hybrid DFT (HSE06) gives ZrCo2Si2 (zirconium cobalt silicide) (I4/mmm) (remark: not checked against measurements; this method has a lower state, which isn't used) an areal ballistic conductance for transport normal to the (001) plane of 0.696 ×10¹⁵ S/m², an areal ballistic conductance for transport normal to the (100) plane of 0.463 ×10¹⁵ S/m², an areal ballistic conductance for transport normal to the (110) plane of 0.442 ×10¹⁵ S/m², an areal ballistic conductance for transport normal to the (101) plane of 0.499 ×10¹⁵ S/m², an areal ballistic conductance for transport normal to the (111) plane of 0.472 ×10¹⁵ S/m² and a mean ballistic G/A, averaged over all planes of 0.544 ×10¹⁵ S/m².
RPBE//rev-vdW-DF2 predicts that CH3NC(CH3)O* dissociation to CH3C(O)NCH2* + H* at the (0001) surface of ruthenium has an activation energy from the adsorbed reactant of 0.63 eV.
hybrid DFT (HSE06) gives an N-vacancy center plus extra H in the near-interface region of the Si3N4/Si(001) structure (0.1 angstroms inside the silicon from interface 1) (remark: one site in one model; includes a wider rearrangement of the stack; not checked against measurements) a passivation reaction energy ΔEr (products minus reactants, H2 molecules as the atom reservoir, EF at mid-gap of Si) of -1.17 eV.
PBEsol on rescaled r²SCAN geometries predicts that a free-standing 0.69 nm thick (100) film of ZrN (Fm-3m) (3 atomic layers) (remark: this method missed its lab check on elements' work functions) has a work function of 2.32 eV.
scalar-relativistic LDA gives a free pair of neutral germanium and silver atoms (lowest electronic state found, head-on collision, vs. center-of-mass energy) (remark: not checked against measurements) a distance of closest approach at 1000 eV of 0.630 Å and a distance of closest approach at 3000 eV of 0.4559 Å.
DD-r²SCAN predicts that the N interstitial neighboring the N interstitial in monoclinic HfO2 (P21/c) (global-minimum configuration found for each charge state) (remark: not checked against measurements) has a relaxation volume for q = +4, EF at the VBM of 10.5 Å³, a relaxation volume for q = +4, EF at the CBM of 15.5 Å³, a dΔE_f/dε for (001) in-plane biaxial strain (positive in tension), q = +4, εF = 0 at the VBM of -259 meV/% and a dE_f/dε (uniaxial stress ∥ [100], tensile ε > 0, q = +4, EF = E_VBM) of -42 meV/%.
r²SCAN + SOC predicts that Zr3Cu2Zn (Fd-3m) (r2SCAN structure) has an areal ballistic conductance for transport normal to the (001) plane of 0.402 ×10¹⁵ S/m², an areal ballistic conductance for transport normal to the (110) plane of 0.399 ×10¹⁵ S/m² and an areal ballistic conductance for transport normal to the (111) plane of 0.403 ×10¹⁵ S/m².
r²SCAN with semicore states predicts that an In atom (bonded to 6 O at 2.11 to 2.48 Å) in amorphous In2O3 (defect-free, quenched sample 2) (remark: such values missed their lab check, which had only other elements; a learned potential made the glass) has a ¹¹⁵In C_Q of 296 MHz.
PBEsol ΔSCF on r²SCAN+rVV10 geometries predicts that a Cl atom (bonded to Si, and to Zr of the surface) of intact adsorbed SiMe3Cl on bare monoclinic ZrO2(-111) (coverage 0.75 per nm²) (remark: not checked against measurements; at best metastable, as a reacted form is lower) has a ΔEB(Cl 2p3/2) vs. Si-bound Cl in SiMe3Cl(g) of -0.08 eV.
hybrid DFT (HSE06) gives a F-on-O substitution neighboring an Al-site vacancy in α-Al2O3 (R-3c) (charge 0, spin 1, about C1 symmetry, nucleus: O with 4 Al at 1.86 to 2.07 Å, 2.28 Å from the atom with the most spin) a ¹⁷O hyperfine coupling (Axx + Ayy + Azz)/3 of -17.3 MHz, an anisotropic part b of the ¹⁷O hyperfine interaction (A∥ = a_iso + 2b) of -12.3 MHz, a ¹⁷O nuclear quadrupole coupling e²Qq/h of 3.41 MHz, a ηQ of 0.72, a site spin magnetisation (Voronoi-cell integration) of 0.141 electrons and a s-orbital spin population in the atom's PAW sphere of 0.005 electrons.
RPBE//r²SCAN+rVV10 predicts that the etch reaction ScF3(s) + 3 HCl(g) → ScCl3(g) + 3 HF(g) of ScF3(s) (Pm-3m) (remark: only r2SCAN+rVV10 has a lab check's verdict) has an overall energy of reaction per atom etched of 2.99 eV.
harmonic transition-state theory on RPBE//rev-vdW-DF2 gives AlHCl2* dissociation to AlCl2* + H* at the (111) surface of nickel (remark: the saddle is mainly another motion than the bond's breaking) a log10 of the rate constant of the forward reaction in s⁻¹ at 200 °C of 11.5, a log10 of the rate constant of the forward reaction in s⁻¹ at 300 °C of 11.7, a log10 of the rate constant of the forward reaction in s⁻¹ at 400 °C of 11.9, a log10 of the backward rate constant in site⁻¹ s⁻¹ at 300 °C and unit coverages of 3.1 and a log10 of the reaction probability per gas-surface collision at 300 °C of -0.1.